First-principles data

crystal  case  theory  remark  product-state bond length of the newly formed H–Si bond [Å]
Si(001)-2×1 surface with a single subsurface Ge atom beneath the reactive site, otherwise clean  reaction SiH3* → SiH2* + H* (decomposition of an adsorbed fragment; the group's H moves to a surface Si atom that is three or more bonds from its site) at the two atoms of one dimer (Si-SiH3 and Si-H), 2.36 nm² surface cell  r2SCAN+rVV10  a bare dimer is flat rather than buckled in some state  1.49